arsenic dangling bond with three Ga neighbours plus an added Cl atom, near the interface of a HfO₂ on GaAs(110) stack, 1.1 Å into GaAs from interface 2, the lower-side (110) GaAs–HfO₂ interface; HSE06 hybrid DFT (remark: one site in one model; a lower structure may be missing; the passivant doesn't stay bonded at the defect; the defect moves or rebonds away from this site; its depth differs with its charge; this method missed its lab check); Et − Ev (-1/-2), GaAs 0.45 eV
As on Ga's site near the interface of Al2O3 on As-terminated GaAs(001), 2.5 Å into the GaAs from interface 2, the lower As-terminated (001) face of GaAs against Al2O3, at a site bonded to 4 As; HISS (remark: one site in one model; a metastable level in HSE06; the same calculation in HSE06 missed its lab check); Et − Ev (+2/+1), GaAs 0.27 eV; Et − Ev (+1/0), GaAs 0.36 eV